Computed values

With PET-OMAD-S (machine-learned potential), we obtain for CNTa$_{2}$V$_{2}$ in P3m1 a shear modulus (Hill average) of 91.98 GPa, a Young's modulus (Hill average) of 244.0 GPa, an elastic constant C11 of 416.4 GPa, an elastic constant C12 of 128.9 GPa, an elastic constant C13 of 156.5 GPa and an elastic constant C33 of 389.3 GPa.
With r2SCAN meta-GGA, we obtain for Ti6Nb4CoPd in I4/mmm (+1.5% biaxial strain in the (110) plane) a theoretical band gap of 0.00 eV.
With r2SCAN meta-GGA, we obtain for HfO$_{8}$Si$_{2}$Sn in C2/m a transverse speed of sound in a polycrystal of 4.619 km/s and an elastic Debye temperature of 711.0 K.
Calculations on L12 Ni3Ge in Pm-3m (-4.5% biaxial strain in the (111) plane) with DFT (PBEsol) (remark: doubtful: the average over energy may be far from the value at the Fermi level itself, and can even change the other way) yield a density of states within about 0.2 eV of the Fermi level of 0.524 states/eV per atom.
Calculations on C$_{3}$GeHf$_{4}$ in Pm$\bar{3}$m with WC yield a density of states within about 0.4 eV of the Fermi level of 0.168 states/eV per atom.
Calculations on antiperovskite Mn4N in Pm-3m (at 3 GPa) with PBEsol+DMFT yield a theoretical band gap of 0.00 eV.
Calculations on MgY3C in Pm-3m (+2% uniaxial strain along [110]) with r2SCAN-L yield a density of states within about 0.2 eV of the Fermi level of 1.259 states/eV per atom, an energy relative to the unstrained cell of 2.638 meV/atom and a uniaxial stress, positive in tension of 1.978 GPa.
Calculations on Rh2LiSi2 in P4/mbm with HSE06 hybrid DFT yield a density of states within about 0.2 eV of the Fermi level of 0.173 states/eV per atom.
With DFT-LDA, we obtain for Sc4GaN5 in I4/m (remark: doubtful) an electron effective mass of 0.33 m_e.
Calculations on Fe$_{2}$InRe in Fm$\bar{3}$m (fixed MnFe$_{2}$In cell) with PBEsol+SOC yield a density of states within about 0.2 eV of the Fermi level of 1.062 states/eV per atom, a largest spin moment on one atom of 0.926 μB and a largest orbital moment on one atom, in size of 0.061 μB.
With DFT-LDA, we obtain for Al3BAs2P2 in Fmm2 a longitudinal speed of sound in a polycrystal of 7.116 km/s, a transverse speed of sound in a polycrystal of 4.129 km/s and an elastic Debye temperature of 514.9 K.
With r2SCAN meta-GGA, we obtain for CaO$_{6}$Sb$_{2}$Sn in R3 (remark: doubtful; without LO-TO splitting) a highest zone-center phonon of 718 cm-1.
Calculations on HfVW$_{2}$ in Cmmm with HSEsol yield a density of states within about 0.2 eV of the Fermi level of 0.759 states/eV per atom and a mean Fermi velocity of 4.703 10⁵ m/s.
Calculations on TiGeO4 in I-4m2 with r2SCAN meta-GGA yield a bulk modulus of 204 GPa.
Calculations on AuPd in P$\bar{6}$m2 with DFT (PBEsol) yield a density of states within about 0.2 eV of the Fermi level of 0.622 states/eV per atom, a mean Fermi velocity of 5.199 10⁵ m/s, a shear modulus (Hill average) of 49.64 GPa, a Young's modulus (Hill average) of 137.0 GPa, an elastic constant C11 of 270.4 GPa and an elastic constant C12 of 163.5 GPa.
Calculations on AuCoNi in I4mm with SCAN+rVV10 yield a density of states within about 0.2 eV of the Fermi level of 0.889 states/eV per atom, a mean Fermi velocity of 3.051 10⁵ m/s, a spin polarisation near the Fermi level of -71.94 % and a largest spin moment on one atom of 2.028 μB.
With PET-OMat-S (machine-learned potential), we obtain for Hf2ReS3Te3 in P3m1 (remark: doubtful: it includes the strain energy of another functional's geometry) a formation energy of -0.74 eV/atom.
With DFT (PBEsol), we obtain for Mg6TiO8 in Fm-3m (remark: without LO-TO splitting) a highest zone-center phonon of 650 cm-1.
With HSE06 hybrid DFT, we obtain for CuGeLaY in Amm2 a formation energy of -0.61 eV/atom.
With MN15-L, we obtain for InNaSe$_{2}$ in P$\bar{3}$m1 (-3% biaxial strain in (0001), no Poisson relaxation) a theoretical smallest direct gap of 2.201 eV.
With MACE-MPA-0 (machine-learned potential), we obtain for N$_{2}$SiZn in P3m1 (under uniaxial strain of +0.75% in the [11$\bar{2}$0] direction) an energy relative to the unstrained cell of 0.455 meV/atom and a uniaxial stress, positive in tension of 1.776 GPa.
Calculations on Cd8S6SeTe in R3m (-2% uniaxial strain along [0001]) with Stillinger-Weber (force field) yield a lowest optical phonon at the zone centre (negative if imaginary) of 29.73 cm⁻¹.
With HSE06 hybrid DFT, we obtain for AgGaHg$_{2}$SSe$_{3}$ in Cm an electron effective mass of 0.07 m_e.
With PET-OMAD-S (machine-learned potential), we obtain for Y4Se3S in Pm-3m a lowest optical phonon at the zone centre (negative if imaginary) of 60.22 cm⁻¹.
With HSE06 hybrid DFT, we obtain for Ba$_{2}$BrClH$_{2}$O$_{2}$ in P3m1 (fixed Sr$_{2}$H$_{2}$O$_{2}$ClBr cell) (remark: without LO-TO splitting) a highest zone-center phonon of 3846 cm-1.
With rMS-RPBEl, we obtain for Au$_{5}$Pt in Cmmm a density of states within about 0.2 eV of the Fermi level of 0.329 states/eV per atom.
Calculations on Al$_{2}$InP$_{3}$ in P6$_{3}$22 (-2.4% biaxial strain parallel to (10$\bar{1}$0)) with r2SCAN meta-GGA (remark: without LO-TO splitting) yield a highest zone-center phonon of 383 cm-1.
Calculations on GaP$_{4}$Sr$_{2}$Tl$_{3}$ in Cm with HSE06 hybrid DFT yield an energy of mixing from SrGa2P2 and SrTl2P2 in the R-3m structure of 9.293 meV/atom.
With DFT (PBEsol), we obtain for Cs2K2OAt2 in I4/mmm a formation energy of -1.35 eV/atom.
Calculations on HfS$_{4}$Se$_{2}$Sn$_{2}$ in Cm (+2.4% biaxial strain parallel to (001)) with rVV10 yield a lowest optical phonon at the zone centre (negative if imaginary) of 42.64 cm⁻¹.
Calculations on CsI$_{4}$K$_{2}$Tl in P2/m with MS-PBEl yield an electron effective mass of 0.68 m_e.
Calculations on Cu2ZnCl4 in P-42m (on the lattice of Cu2ZnBr4) with GFN1-xTB (tight binding) yield a lowest optical phonon at the zone centre (negative if imaginary) of 77.91 cm⁻¹.